Calculated properties

Task: estimate the LDA on r²SCAN+rVV10 geometries result for a slab model of the monoclinic ZrO2 (110) surface (P21/c, free-standing, 8 cation layers) (with 3 NH3 taken up on each face per 39 Å² cell) (remark: not checked against measurements).
Answer: surface formation energy (mean of both faces, relative to the crystal and free NH3 at 0 K) 0.02 J/m^2, energy above the monoclinic bulk (space group P21/c), with NH3 referenced to the free molecule at 0 K 7.3 meV per cation and mean NH3 uptake energy per molecule, relative to the adsorbate-free film (negative if downhill) -1.234 eV